Simulation summary

When Si diffusion along the Σ13 (510)[001] symmetric tilt grain boundary in fcc Al is calculated with DFT (PBEsol) (remark: the same calculation in r2SCAN missed its lab check), the Em of the Si–vacancy complex on Al sites, ∥ [001] is 0.43 eV and the Em of the Si–vacancy complex on Al sites, ∥ [15̄0] is 1.16 eV.